r2SCAN+rVV10 gives C$_{2}$H$_{4}$ on p(2×2)-O/Ir(111), 0.25 ML O in fcc hollows (adsorbed without dissociation, 0.98/nm²) a Q$_{Bader}$(adsorbate), net of 0.09 e and a work function change upon adsorption of -0.55 eV.
r2SCAN with HSE06 band edges predicts that interstitial Au in HfO2 in Pca21 (remark: a lower state may be missing; spin-orbit coupling matters here, and is left out; less sure for a partly filled d or f shell; the carriers may be the host's own; the host's gap may be too narrow) has a (1+/3+) thermodynamic transition level above the valence band edge of 1.63 eV, a (1+/3+) thermodynamic transition level below the conduction band edge of 4.46 eV, a (1−/1+) thermodynamic transition level above the valence band edge of 3.30 eV and a (1−/1+) thermodynamic transition level below the conduction band edge of 2.78 eV.
HSE06 gives an O self-interstitial in α-quartz SiO$_{2}$ in #154 (charge -1, spin 1/2, about C1 symmetry, nucleus: O with 2 Si at 1.59 to 1.62 Å, 4.45 Å from the atom with the most spin) an oxygen-17 hyperfine interaction tensor eigenvalue closest to zero of -6.04 MHz, a ¹⁷O HFC principal value A$_{ii}$ (second largest in magnitude) of -6.11 MHz, a principal component of A(¹⁷O) with the largest absolute value of -12.8 MHz and an A$_{iso}$^core(¹⁷O) of 1.49 MHz.
HSE06 gives fluorine incorporated in place of oxygen in an amorphous oxide of In, Ga and Zn in the atomic ratio 2:1:1 (O site originally coordinated by Zn (1.98 Å) and three In (2.07, 2.15, 2.28 Å), E$_{F}$ at the CBM, referenced to ½F$_{2}$ and ½O$_{2}$) (remark: a learned potential made the glass; not checked against measurements; one site in one model) a defect formation energy E^f[X^q] for q = +1 of -1.26 eV and a defect formation energy E^f[X^q] for q = -1 of -0.24 eV.
PBEsol on rescaled r2SCAN geometries predicts that a free-standing 1.3 nm diameter [100] nanowire of Al$_{3}$Sc in #221 (32 atoms/cell, cell formula Al$_{24}$Sc$_{8}$, 300 K, I ∥ wire axis) (remark: not checked against measurements) has a ballistic conductance of 6.00 G₀, a Sharvin conductance per unit area of 0.350 ×10¹⁵ S/m², a ballistic conductance per area normalized to the bulk value of 0.600 and a relative conductivity σ/σ$_{bulk}$ (constant-τ approximation, same τ for both) of 0.286.
optB88-vdW//rev-vdW-DF2 gives dissociation of adsorbed C$_{2}$H$_{6}$ into 2 adsorbed CH$_{3}$ on Ru(10$\bar{1}$1) (remark: the same calculation in rev-vdW-DF2 missed its lab check; only an estimate, as no saddle converged) a transition-state energy relative to the adsorbed reactant of 1.88 eV and an E$_{a}$,app (from the gas-phase reactant) of 1.48 eV.
HSE06 on r2SCAN+rVV10 geometries gives a free-standing θ-Al$_{2}$O$_{3}$(100) slab (C2/m) with 6 cation layers (indices referred to a 11.8 × 2.9 × 5.6 Å cell, in-plane lattice parameters optimized, as-cut areas used, clean surfaces) (remark: this method missed its lab check; the k-mesh can miss a band edge) a bulk-referenced ionization potential (average of the two surfaces) of 7.82 eV.
rev-vdW-DF2 gives TaF$_{5}$ in #12 (remark: not checked against measurements; has imaginary modes) a harmonic-phonon reaction enthalpy for formation from solid Ta and F$_{2}$ gas (298 K, 1 bar) of -3.278 eV per atom.
r2SCAN predicts that an In atom (with a share of the trapped electrons; neighbours O at 2.08, 2.21 and 2.25 Å; nearest metal Zn at 2.66 Å; 2.96 Å from the defect) at interstitial H (charge -1; as a hydroxyl; nearest metals Ga at 2.5 Å, In at 2.6 Å, In at 2.9 Å, Ga at 2.9 Å and In at 3.0 Å) in amorphous InGaZnO4 of low density (5.24 g/cm³) (remark: not checked against measurements; a learned potential made the glass; metals trap two of the electrons, and in HSE06 such forms are almost never as stable as charge +1; includes a lasting rearrangement of the glass; without the cell's charged background, about 0.2 eV higher per unit of positive charge; with the core hole its sign may differ) has an initial-state indium 1s core-electron binding energy minus its mean value in the film without defects of 0.37 eV and an In 1s BE shift (initial state only, same atom, defective minus pristine) of 0.03 eV.
harmonic transition-state theory on optB88-vdW//rev-vdW-DF2 predicts that the reaction Co(acac)* + H* → Co* + Hacac* on Al/Co-terminated CoAl(110) (Hacac: acetylacetone (enol), acac: acetylacetonate) (remark: the same calculation in rev-vdW-DF2 missed its lab check on barriers; the program warned about an electronic state; only an estimate, as no saddle converged) has a lg(k$_{f}$/s⁻¹) at 200 °C, site-normalised, unit coverages of -11.2, a lg(k$_{f}$/s⁻¹) at 300 °C, site-normalised, unit coverages of -6.7, a lg(k$_{f}$/s⁻¹) at 400 °C, site-normalised, unit coverages of -3.5 and a log10 of the reverse rate coefficient in s⁻¹ per surface site at 300 °C, for unit coverages of the reacting species of 4.5.
r2SCAN predicts that a H interstitial defect neighboring a H interstitial defect in bromellite (BeO) (lowest-energy configuration for each charge state) (remark: not checked against measurements) has a defect relaxation volume for q = 0 of 6.8 Å³, a rate of change of formation energy with (001) in-plane biaxial tensile strain at charge 0 of -154 meV/% and a slope of defect formation energy vs. axial tensile strain, uniaxial stress in the [100] direction, q = 0 of -58 meV/%.
rev-vdW-DF2 predicts that Nb(OEt)5 adsorbed on bare Cu(111) (adsorbed without dissociation, 0.67/nm²) has a shortest bond from adsorbate Nb to surface Cu of 3.03 angstrom.
r2SCAN+rVV10 gives the AbA BcB CaC AbA BcB CaC AbA polytype of 7-layer MoSe$_{2}$ (stacking listed bottom to top, anions in uppercase) (remark: not checked against measurements) a binding energy per interface between layers of 21.79 meV/Å^2.
LAK with a full core hole on r2SCAN geometries gives an O atom (of a hydroxyl; neighbours Zn at 2.00 Å (which has 4 O), Zn at 2.06 Å (4 O), In at 2.26 Å (5 O); H at 1.000 Å; 1.0 Å from the defect) at interstitial H (charge +1; as a hydroxyl; nearest metals Zn at 2.5 Å, In at 2.5 Å, Ga at 2.5 Å, Zn at 2.6 Å and In at 2.7 Å) in In-Ga-Zn oxide (amorphous, 1:3:2 metal atomic ratio) (broadening of 1 eV, energy axis shifted so the ZnO peak matches experiment) (remark: not checked against measurements; a learned potential made the glass) an O K-edge absorption intensity at the top of peak 1 of 3 (as a cross section) of 0.72 Mb, a cross section at the 2nd of 3 maxima in the O K-edge NEXAFS of 0.78 Mb and a peak absorption cross section σ$_{peak}$ at the oxygen K edge (3rd peak out of 3) of 1.39 Mb.
ωB97X-D3(BJ) gives gaseous Si(NMe2)⁻ (triplet, anion of: (dimethylamido)silicon) (remark: a ground state's spin is unsure) a d(Si–N) of 1.809 angstrom.
LAK on r2SCAN geometries predicts that a Zn atom (bonded to 4 O; 3.68 Å from the defect) at an O vacancy (charge +2; the missing O was bonded to 4 In; nearest metals In at 1.8 Å, In at 2.2 Å, In at 2.2 Å, In at 2.8 Å and In at 3.6 Å) in In-Ga-Zn oxide (amorphous, 5:1:6 metal atomic ratio) (remark: such values missed their lab check; a learned potential made the glass; includes a lasting rearrangement of the glass) has a ⁶⁷Zn NQCC (C_Q) of 22.4 MHz.